Computed values

At the transition-state theory on r²SCAN+rVV10 level, a single Cu adatom on Ru(0001) with 0.25 ML Mo substituted into the top layer (remark: not checked against measurements; the added element's arrangement is assumed) shows a hopping rate per path in the easiest direction at 25 °C of 2.2e+08 s⁻¹, a hopping rate per path in the easiest direction at 100 °C of 1.4e+09 s⁻¹, a hopping rate per path in the easiest direction at 250 °C of 1.1e+10 s⁻¹ and a hopping rate per path in the easiest direction at 400 °C of 3.4e+10 s⁻¹.
At the transition-state theory on PBEsol with r²SCAN+rVV10's prefactor level, a single Cu adatom on one layer of pseudomorphic Ta on Mo(110) (remark: not checked against measurements; the added element's arrangement is assumed) shows a hopping rate per path in the easiest direction at 25 °C of 1.1e+07 s⁻¹, a hopping rate per path in the easiest direction at 100 °C of 1.1e+08 s⁻¹, a hopping rate per path in the easiest direction at 250 °C of 1.6e+09 s⁻¹ and a hopping rate per path in the easiest direction at 400 °C of 7.1e+09 s⁻¹.